{"compound": "m-HfO₂", "system": "Si–Sc complex (Si(Hf)–Sc(Hf)), charge 0, spin 1/2, about C1 symmetry, nucleus: Sc with 6 O at 2.05 to 2.27 Å, part of the defect, 3.04 Å from the atom with the most spin", "method": "r2SCAN on HSE06 geometries", "remark": "not checked against measurements; a lower, rearranged state exists", "scandium-45 quadrupole coupling constant (QCC) [MHz]": -34.1}
{"compound": "2H-AlN", "system": "Sc–Ca complex (Sc(Al)–Ca(Al)), charge 0, spin 1/2, about C1 symmetry, nucleus: Sc with 5 N at 2.01 to 2.88 Å, part of the defect, 4.0 Å from the atom with the most spin", "method": "HSE06", "remark": "not checked against measurements", "scandium-45 quadrupole coupling constant (QCC) [MHz]": -9.69, "electric field gradient asymmetry parameter": 0.35}